DFT results

Compound, Symmetry, Theory, Remark, "Energy of mixing ΔE_mix (reference states: SrV2O6 and SrSb2O6, both in space group C2/m) [meV/atom]"
SrVSbO6, Cm, WC, doubtful: it includes the strain energy of another functional's geometry, 27.95